Computed values

Formula & Symmetry & Method & Result \\
\hline
HgC2NH8Br3 & P21/m & r²SCAN+rVV10 & valence-band hole effective mass at an angle of 2° to the reciprocal axis a* 7.8 m₀; hole mass along the b-axis 14 m₀; m_h* (2° from c) 30 m₀ \\
NaMgF3 & Cmcm & r2SCAN meta-GGA & c-axis hole mass m_h,c 2.4 m₀; hole effective mass along a 8.2 m₀; hole mass along the b-axis 17 m₀ \\
AcLaNa₂Se₄ & P2/m, no. 10 & r²SCAN+rVV10 & effective hole mass m_h along the reciprocal axis a* 0.83 m₀; c-axis hole mass m_h,c 2.1 m₀; hole mass along the b-axis 2.1 m₀ \\
DyK₃O₈V₂ & P3̄m1, no. 164 & r2SCAN meta-GGA & hole effective mass m_h* in the (001) plane 3.3 m₀; c-axis hole mass m_h,c 3.7 m₀ \\
Ba₂CClIN₂ & Cm, no. 8 & r²SCAN+rVV10 & effective hole mass m_h along the reciprocal axis a* 7.9 m₀; hole mass along the b-axis 11 m₀; c-axis hole mass m_h,c 33 m₀ \\
K2NdP2S7 & P21/c & r²SCAN+rVV10 & hole mass along the b-axis 1.0 m₀; hole effective mass m_h* at 22° to the [101] axis 1.8 m₀; hole effective mass m_h* at 23° to the [101̄] axis 11 m₀ \\
O₃SeZn & C2/m, no. 12 & r²SCAN+rVV10 & hole effective mass m_h* at 21° to the [101] axis 1.6 m₀; hole effective mass m_h* at 3° to the [101̄] axis 2.1 m₀; hole mass along the b-axis 2.7 m₀ \\
BeHgSe₂ & Pna2₁, no. 33 & r2SCAN meta-GGA & hole effective mass along a 0.65 m₀; hole mass along the b-axis 0.90 m₀; c-axis hole mass m_h,c 1.4 m₀ \\